compound  case  functional  remark  size of the quadrupole coupling C_Q of ²H (mean over the 4 sites where it's bonded to 2 Zn) [MHz]
amorphous In-Ga-Zn oxide (In:Ga:Zn = 1:1:2)  H on metal at an O vacancy holding one H (charge +1)  r²SCAN  such values missed their lab check, which had only other elements; a learned potential made the glass; some sites include a lasting rearrangement of the glass  0.049